Computed values

Crystal & System & Functional & Remark & Dissociation energy at 0 K [eV] \\
\hline
loss of neutral SH from AlCl2(SH)⁻ to form AlCl2⁻ in the gas phase & - & ωB97M-V//ωB97X-D3(BJ) & not checked against measurements & 2.64 \\
gas-phase dissociation Ge(NMe2)3⁻ → Ge(NMe2)2⁻ + NMe2 & - & ωB97M-V//ωB97X-D3(BJ) & not checked against measurements & 2.84 \\
gas-phase dissociation BCl3(NCMe)⁺ → BCl2(NCMe) + Cl⁺ & NCMe: acetonitrile & ωB97M-V//ωB97X-D3(BJ) & not checked against measurements & 7.11 \\
gas-phase dissociation ScCl3(NHMe2)⁻ → ScCl2(NHMe2) + Cl⁻ & - & ωB97M-V//ωB97X-D3(BJ) & not checked against measurements & 2.38 \\
B(OH$_2$)⁺ + Cl dissociation pathway of isolated BCl(OH$_2$)⁺ & - & ωB97M-V//ωB97X-D3(BJ) & not checked against measurements & 3.92 \\
the gas-phase dissociation HfCl3(NHtBu)⁺ → HfCl3 + NHtBu⁺ (rearranged) & - & ωB97M-V//ωB97X-D3(BJ) & not checked against measurements & 0.69 \\
the gas-phase dissociation Hf(OMe)4(OH2)⁺ → Hf(OMe)3(OH2)⁺ + OCH3 & - & ωB97M-V//ωB97X-D3(BJ) & not checked against measurements & 1.13 \\
PH$_2$Br⁻(g) → PH$_2$⁻(g) + Br(g) & - & ωB97M-V//ωB97X-D3(BJ) & not checked against measurements & 2.39 \\
breakup of the free negative ion HOI⁻ into IO and H⁻ fragments & - & ωB97M-V//ωB97X-D3(BJ) & not checked against measurements & 5.01 \\
gas-phase dissociation Ti(C5Me5)(OMe)⁻ → Ti(OMe) + C5Me5⁻ & - & ωB97M-V//ωB97X-D3(BJ) & not checked against measurements; a ground state's spin is unsure; more diffuse functions might bind the anion more & 3.19 \\
dissociation of C$_2$F$_5$CH$_2$OH⁺ into CF$_3$CF$_2$CH$_2$ and OH⁺ in the gas phase & parent molecule: 2,2,3,3,3-pentafluoro-1-propanol & ωB97M-V//ωB97X-D3(BJ) & not checked against measurements & 6.15 \\
the gas-phase dissociation Rh(EtCp)(CO)⁻ → Rh(EtCp)⁻ + CO & - & ωB97M-V//ωB97X-D3(BJ) & not checked against measurements & 2.66 \\